HSE06 predicts that a-SiO$_{2}$/a-InGaZnO$_{4}$ interface with a nearby oxygen vacancy (2.2 Å into the amorphous InGaZnO4 from interface 2, at a site bonded to 1 Ga + 2 Zn) (remark: one site in one model; shallow levels aren't counted; the defect moves or rebonds away from this site; a lower structure may be missing) has a charge state stable throughout the band gap of amorphous InGaZnO$_{4}$ of 2 e. HSE06 gives near-interfacial V_O defect containing 2 added H atoms, a-Al$_{2}$O$_{3}$ on a-InGaZnO$_{4}$ (2.0 Å into the amorphous Al2O3 from interface 1) (remark: one site in one model; shallow levels aren't counted; the passivant doesn't stay bonded at the defect; includes a wider rearrangement of the stack; its depth differs with its charge) a charge state stable throughout the band gap of amorphous InGaZnO$_{4}$ of 4 e.